DFT results

With DFT (r2SCAN), we obtain for a Hf vacancy in monoclinic HfO2 [P2_1/c] (total magnetic moment 1 μB for q = -3 and 0 μB for q = -4) (remark: one charge is never the lowest (negative U); from an extrapolated curve; such barriers missed their lab check, and real ones can be far lower) a ΔEb for e⁻ capture (Marcus), initial charge state -3 of 1.10 eV.